Computed values

rhombohedral RhInSr3O6 (No. 167), Fe_Rh center
functional: r2SCAN with HSE06 band edges
no. of unpaired electrons for defect charge -1: 4

orthorhombic aluminum molybdate, Al_i center
functional: r2SCAN with HSE06 band edges
no. of unpaired electrons for defect charge +1: 2

triclinic FeSi4P4 (No. 1), Ge_P center, site 1a at 0.63 0.4 0.12
functional: r2SCAN with HSE06 band edges
no. of unpaired electrons for defect charge +1: 2

thoreaulite (Ta2SnO6), Ta_i center
functional: r2SCAN with HSE06 band edges
no. of unpaired electrons for defect charge +1: 0.00

tetragonal yttrium niobate, W_Nb center
functional: r2SCAN with HSE06 band edges
no. of unpaired electrons for defect charge -1: 2

monoclinic zinc orthoarsenate (No. 14), O_i center
functional: r2SCAN with HSE06 band edges
no. of unpaired electrons for defect charge +2: 2
no. of unpaired electrons for defect charge +1: 1
no. of unpaired electrons for defect charge 0: 0.00
no. of unpaired electrons for defect charge -2: 0.00

orthorhombic strontium imide (No. 62), Vac_H center
functional: r2SCAN with HSE06 band edges
no. of unpaired electrons for defect charge +3: 2
no. of unpaired electrons for defect charge +2: 1

trigonal Mo3InLiO8 (No. 156), Vac_O center, site 3d at 0.16 0.84 0.78
functional: r2SCAN with HSE06 band edges
no. of unpaired electrons for defect charge -2: 2

monoclinic zirconium molybdate (No. 12), Zr_Mo center
functional: r2SCAN+rVV10 with HSE06 band edges
no. of unpaired electrons for defect charge 0: 0.00

YOF (Pnma), C on O's site
functional: r2SCAN with HSE06 band edges
no. of unpaired electrons for defect charge +2: 2

BaZrN2 (P4/nmm), interstitial N
functional: r2SCAN with HSE06 band edges
remark: further charges may be stable
no. of unpaired electrons for defect charge +3: 0.00

rhombohedral TlKO2 (No. 166), O_i center
functional: r2SCAN with HSE06 band edges
no. of unpaired electrons for defect charge +2: 2

Ba2CaPd3O6 (Fmmm), Co on Pd's site, site 8g at 0.33 0 0
functional: r2SCAN with HSE06 band edges
remark: further charges may be stable
no. of unpaired electrons for defect charge -1: 2

orthorhombic calcium bismuth tantalate (No. 36), Ca_Bi center
functional: r2SCAN with HSE06 band edges
no. of unpaired electrons for defect charge +2: 1
no. of unpaired electrons for defect charge +1: 0.00
no. of unpaired electrons for defect charge -1: 0.00

tetragonal lanthanum niobate (No. 88), Vac_O center
functional: r2SCAN with HSE06 band edges
no. of unpaired electrons for defect charge -2: 2

B-tantala (No. 15), Fe_i center
functional: r2SCAN with HSE06 band edges
remark: further charges may be stable
no. of unpaired electrons for defect charge +3: 5
no. of unpaired electrons for defect charge +2: 4
no. of unpaired electrons for defect charge +1: 3
no. of unpaired electrons for defect charge 0: 2